- InAgAuCa(1 1 0) surface in F-43m, film thickness 7.3 Å: r2SCAN mean NN distance 2.875 angstrom, separation of the film's two opposite outermost atomic planes 5.835 angstrom, shortest interatomic distance 2.818 angstrom
- Pd2Co3Fe(11-20) surface in P3m1, film thickness 7.8 Å: PBEsol mean NN distance 2.412 angstrom, separation of the film's two opposite outermost atomic planes 6.862 angstrom, shortest interatomic distance 2.299 angstrom
- BiLaO2Se(0 1 0) surface in P21/m, film thickness 6.1 Å: HSE06 mean NN distance 2.338 angstrom, separation of the film's two opposite outermost atomic planes 4.065 angstrom, shortest interatomic distance 2.143 angstrom
- Zn6TiZr5(0 1 0) surface in Cmmm, film thickness 13.8 Å: r2SCAN mean NN distance 2.798 angstrom, separation of the film's two opposite outermost atomic planes 11.76 angstrom, shortest interatomic distance 2.743 angstrom
- TaFeGe in P63mc, (11-20) surface, 4.1 Å film: r2SCAN mean NN distance 2.648 angstrom, separation of the film's two opposite outermost atomic planes 2.632 angstrom, shortest interatomic distance 2.613 angstrom
- Fr4RbBr5 in Immm, (100) surface, 5.1 Å film: HSE06 mean NN distance 3.445 angstrom, separation of the film's two opposite outermost atomic planes 2.511 angstrom, shortest interatomic distance 3.275 angstrom
- CuPt6Co5(0 1 0) surface in Cmmm, film thickness 17.1 Å: PBEsol mean NN distance 2.571 angstrom, separation of the film's two opposite outermost atomic planes 15.14 angstrom, shortest interatomic distance 2.508 angstrom
- In2S3(1 1 0) surface in Imm2, film thickness 11.2 Å: HSE06 mean NN distance 2.403 angstrom, separation of the film's two opposite outermost atomic planes 10.14 angstrom, shortest interatomic distance 2.349 angstrom
- anticotunnite Li2O(0 0 1) surface, film thickness 11.7 Å: HSE06 mean NN distance 1.892 angstrom, separation of the film's two opposite outermost atomic planes 10.61 angstrom, shortest interatomic distance 1.819 angstrom
- Al6Cu3Mn(11-20) surface in P3m1, film thickness 8.2 Å: r2SCAN mean NN distance 2.473 angstrom, separation of the film's two opposite outermost atomic planes 6.600 angstrom, shortest interatomic distance 2.434 angstrom
- BiCuBa(1 1 0) surface in I41md, film thickness 6.6 Å: r2SCAN mean NN distance 2.807 angstrom, separation of the film's two opposite outermost atomic planes 5.126 angstrom, shortest interatomic distance 2.562 angstrom
- WNb(1 1 1) surface in Fd-3m, film thickness 18.5 Å: r2SCAN mean NN distance 2.720 angstrom, separation of the film's two opposite outermost atomic planes 17.30 angstrom, shortest interatomic distance 2.611 angstrom
- CuPtSrAs2(1 0 0) surface in P4/nmm, film thickness 6.5 Å: r2SCAN mean NN distance 2.598 angstrom, separation of the film's two opposite outermost atomic planes 4.967 angstrom, shortest interatomic distance 2.410 angstrom
- Y8C4Bi(1 1 0) surface in C2/m, film thickness 3.5 Å: r2SCAN mean NN distance 2.347 angstrom, separation of the film's two opposite outermost atomic planes 2.776 angstrom, shortest interatomic distance 2.241 angstrom
- Rb3O4F(1 0 0) surface in I4/mmm, film thickness 8.1 Å: r2SCAN mean NN distance 2.008 angstrom, separation of the film's two opposite outermost atomic planes 6.281 angstrom, shortest interatomic distance 1.307 angstrom
- Al2Zn3Pd2(0 0 1) surface in C2/m, film thickness 12.6 Å: r2SCAN mean NN distance 2.611 angstrom, separation of the film's two opposite outermost atomic planes 11.48 angstrom, shortest interatomic distance 2.551 angstrom